Calculations on a Ga atom (bonded to 4 O; 3.25 Å from the defect) at an O vacancy (charge 0; the missing O was bonded to 1 Ga and 2 Zn; nearest metals Zn at 1.4 Å, Ga at 1.5 Å, Zn at 2.2 Å, Ga at 3.2 Å and Ga at 3.5 Å) in gallium zinc oxide (amorphous, 1 Ga per 2 Zn) with r²SCAN (remark: such values missed their lab check; a learned potential made the glass) yield a quadrupole coupling C_Q of ⁷¹Ga of 23.1 MHz and a field-gradient asymmetry η of 0.67.
With r²SCAN, we obtain for a Ga atom (bonded to 4 O; 2.90 Å from the defect) at interstitial H (charge +1; as a hydroxyl; nearest metals Ga at 2.4 Å, In at 2.7 Å, Ga at 2.8 Å, Zn at 2.9 Å and Ga at 2.9 Å) in amorphous InGaZnO4 of low density (5.53 g/cm³) (remark: such values missed their lab check; a learned potential made the glass) a quadrupole coupling C_Q of ⁷¹Ga of 23.5 MHz and a field-gradient asymmetry η of 0.44.
Calculations on a Ga atom (bonded to 5 O; 3.81 Å from the defect) at interstitial H (charge -1; as H on metal; nearest metals Ga at 1.6 Å, Ga at 2.3 Å, Ga at 2.6 Å, Ga at 2.7 Å and Ga at 3.1 Å) in am-Ga₂O₃ with HSE06 on r²SCAN geometries (remark: such values missed their lab check; a learned potential made the glass; usually not the lowest form at this charge; includes a lasting rearrangement of the glass) yield a quadrupole coupling C_Q of ⁷¹Ga of -19.1 MHz.
Calculations on a Ga atom (bonded to 5 O at 1.82 to 2.02 Å) in non-crystalline In–Ga–Zn oxide with [In]:[Ga]:[Zn] = 2:2:1 (quenched sample no. 5, free of defects) with r²SCAN (remark: such values missed their lab check; a learned potential made the glass) yield a quadrupole coupling C_Q of ⁷¹Ga of -9.0 MHz and a field-gradient asymmetry η of 0.38.
With LAK on r²SCAN geometries, we obtain for a Ga atom (bonded to 4 O at 1.85 to 1.87 Å) in amorphous In-Ga-Zn oxide (In:Ga:Zn = 1:2:1) (defect-free, quenched sample 4) (remark: such values missed their lab check; a learned potential made the glass) a quadrupole coupling C_Q of ⁷¹Ga of 8.0 MHz.
With HSE06 on r²SCAN geometries, we obtain for a Ga atom (bonded to 4 O; 3.59 Å from the defect) at an O vacancy holding two H (charge +2; as one H on metal and a hydroxyl; the missing O was bonded to 4 Ga; nearest metals Ga at 1.8 Å, Ga at 2.0 Å, Ga at 2.2 Å, Ga at 2.2 Å and Ga at 3.3 Å) in amorphous In-Ga oxide (In:Ga = 1:2) (remark: such values missed their lab check; a learned potential made the glass) a quadrupole coupling C_Q of ⁷¹Ga of -15.1 MHz.
With HSE06 on r²SCAN geometries, we obtain for a Ga atom (bonded to 4 O; 3.86 Å from the defect) at interstitial H (charge -1; as H on metal; nearest metals Zn at 1.6 Å, Zn at 1.9 Å, Zn at 2.6 Å, Zn at 2.8 Å and Zn at 2.9 Å) in non-crystalline In–Ga–Zn oxide with [In]:[Ga]:[Zn] = 1:1:4 (remark: such values missed their lab check; a learned potential made the glass; usually not the lowest form at this charge; includes a lasting rearrangement of the glass) a quadrupole coupling C_Q of ⁷¹Ga of -22.5 MHz.
With HSE06 on r²SCAN geometries, we obtain for a Ga atom (with a share of the trapped electrons; neighbours O at 1.85, 1.88 and 1.91 Å; nearest metal Ga at 2.48 Å; 3.45 Å from the defect) at interstitial H (charge -1; as a hydroxyl; nearest metals Ga at 2.6 Å, Zn at 2.7 Å, Ga at 3.1 Å, Ga at 3.2 Å and Ga at 3.3 Å) in gallium zinc oxide (amorphous, 5 Ga per 1 Zn) (remark: such values missed their lab check; a learned potential made the glass; metals trap two of the electrons, and in HSE06 such forms are almost never as stable as charge +1; includes a lasting rearrangement of the glass) a quadrupole coupling C_Q of ⁷¹Ga of -19.2 MHz and a field-gradient asymmetry η of 0.54.
Calculations on a Ga atom (bonded to 4 O at 1.79 to 1.88 Å) in gallium zinc oxide (amorphous, 2 Ga per 1 Zn) (quenched sample no. 2, free of defects) with r²SCAN (remark: such values missed their lab check; a learned potential made the glass) yield a quadrupole coupling C_Q of ⁷¹Ga of 19.1 MHz and a field-gradient asymmetry η of 0.22.
Calculations on a Ga atom (bonded to 4 O; 3.18 Å from the defect) at interstitial H (charge -1; as a hydroxyl; nearest metals Ga at 2.4 Å, Zn at 2.6 Å, In at 2.8 Å, In at 2.9 Å and Ga at 3.2 Å) in non-crystalline In–Ga–Zn oxide with [In]:[Ga]:[Zn] = 1:4:1 with HSE06 on r²SCAN geometries (remark: such values missed their lab check; a learned potential made the glass; metals trap two of the electrons, and in HSE06 such forms are almost never as stable as charge +1; the sign means little, as η is near 1) yield a quadrupole coupling C_Q of ⁷¹Ga of 12.7 MHz.
Calculations on a Ga atom (bonded to 4 O; to 5 O without the defect; 2.17 Å from the defect) at an O vacancy (charge +2; the missing O was bonded to 1 In and 3 Ga; nearest metals Ga at 2.2 Å, In at 2.3 Å, Ga at 2.5 Å, Ga at 2.6 Å and Ga at 3.0 Å) in non-crystalline In–Ga–Zn oxide with [In]:[Ga]:[Zn] = 1:3:2 with HSE06 on r²SCAN geometries (remark: such values missed their lab check; a learned potential made the glass) yield a quadrupole coupling C_Q of ⁷¹Ga of -14.1 MHz.
Calculations on a Ga atom (bonded to 4 O; to 5 O without the defect; 2.27 Å from the defect) at an O vacancy (charge +2; the missing O was bonded to 1 Ga and 3 Zn; nearest metals Zn at 2.1 Å, Ga at 2.3 Å, Zn at 2.5 Å, Zn at 2.6 Å and Zn at 3.1 Å) in non-crystalline In–Ga–Zn oxide with [In]:[Ga]:[Zn] = 1:3:6 with r²SCAN (remark: such values missed their lab check; a learned potential made the glass; includes a lasting rearrangement of the glass) yield a quadrupole coupling C_Q of ⁷¹Ga of 13.1 MHz and a field-gradient asymmetry η of 0.80.